Formula, Symmetry, Case, Functional, Work function φ [eV]
rhombohedral KZrS2, R-3m, (0001) slab, r²SCAN+rVV10, 2.28
Ca2PtN2, Immm, (100) surface, r2SCAN, 3.60
LaScCu4, P6/mmm, (10-13) surface, r2SCAN, 3.33
tetragonal CrCoPt2, P4/mmm, (110) slab, r2SCAN, 4.49